Computed values

compound; space group; case; method; result
MgSnO2; P4mm; at 4 GPa; PBE+D3(BJ); "lattice parameter a 3.828 angstrom; c-axis lattice parameter 4.107 angstrom; ρ 4.830 g/cm^3; average nearest-neighbor distance 2.043 angstrom; minimum distance from O to its nearest neighbors 1.990 angstrom; longest O bond length in the first coordination shell 2.201 angstrom"
orthorhombic MoW₂Si₆; C222, no. 21; -1% uniaxial strain along [001]; DFT-PBE; "lattice parameter a 4.626 angstrom; b lattice parameter 8.021 angstrom; c-axis lattice parameter 6.566 angstrom; ρ 8.617 g/cm^3; average nearest-neighbor distance 2.555 angstrom; minimum distance from Mo to its nearest neighbors 2.564 angstrom"
W2MoReS8; P3m1; -; PBE+D3(BJ); "lattice parameter a 3.148 angstrom; c-axis lattice parameter 24.05 angstrom; ρ 7.291 g/cm^3; average nearest-neighbor distance 2.402 angstrom"
tetragonal Cr₃Hg₂O₈; P4bm, no. 100; -; PBE+U; "lattice parameter a 8.741 angstrom; c-axis lattice parameter 7.805 angstrom"
monoclinic NbTaO₅; P2/m, no. 10; +1.2% biaxial strain in the (001) plane; DFT (r2SCAN); "lattice parameter a 5.646 angstrom; b lattice parameter 3.600 angstrom; c-axis lattice parameter 12.11 angstrom; ρ 4.775 g/cm^3; average nearest-neighbor distance 1.857 angstrom; minimum distance from O to its nearest neighbors 1.801 angstrom"
tetragonal RuVBa₄O₈; P4/mmm, no. 123; -; PBE+U; "lattice parameter a 4.037 angstrom; c-axis lattice parameter 13.31 angstrom"
TiWO5; Amm2; -; DFT-PBE; "lattice parameter a 3.787 angstrom; b lattice parameter 3.825 angstrom; c-axis lattice parameter 12.85 angstrom; ρ 5.564 g/cm^3; average nearest-neighbor distance 1.896 angstrom; minimum distance from O to its nearest neighbors 1.824 angstrom"
tetragonal PbCu₂GeSe₄; I4̄, no. 82; -; DFT-PBE; "lattice parameter a 5.894 angstrom; c-axis lattice parameter 12.07 angstrom; ρ 5.726 g/cm^3; average nearest-neighbor distance 2.524 angstrom"
TaAsCl; R3m; -; PBE+D3(BJ); "lattice parameter a 3.080 angstrom; c-axis lattice parameter 42.23 angstrom; ρ 8.365 g/cm^3; average nearest-neighbor distance 2.617 angstrom; minimum distance from Cl to its nearest neighbors 2.529 angstrom; longest Cl bond length in the first coordination shell 2.530 angstrom"
orthorhombic ordered NiGe₀.₅Si₀.₅; Pmm2, no. 25; +2% uniaxial strain along [100]; DFT-PBE; "lattice parameter a 3.269 angstrom; b lattice parameter 3.202 angstrom; c-axis lattice parameter 4.801 angstrom; ρ 7.206 g/cm^3; average nearest-neighbor distance 2.367 angstrom; minimum distance from Si to its nearest neighbors 2.336 angstrom"
ordered Mg₀.₅Cd₀.₅Cl₂; -; free-standing 2D crystal; DFT-PBEsol; "lattice parameter a 3.702 angstrom; b lattice parameter 6.443 angstrom; average nearest-neighbor distance 2.529 angstrom; thickness d from the bottommost to the topmost atom 2.850 angstrom; minimum distance from Cl to its nearest neighbors 2.508 angstrom; longest Cl bond length in the first coordination shell 2.622 angstrom"
monoclinic Mo₃TaS₆Se₂; Pm, no. 6; +2% biaxial strain in the (001) plane; PBE+D3(BJ); "lattice parameter a 5.692 angstrom; b lattice parameter 3.286 angstrom; c-axis lattice parameter 12.08 angstrom; ρ 6.019 g/cm^3; average nearest-neighbor distance 2.445 angstrom; minimum distance from Ta to its nearest neighbors 2.444 angstrom"